Q: What does r2SCAN give for the (10-10) surface of Hf5Ge3 in P63/mcm?
A: The surface energy is 1.90 J/m2.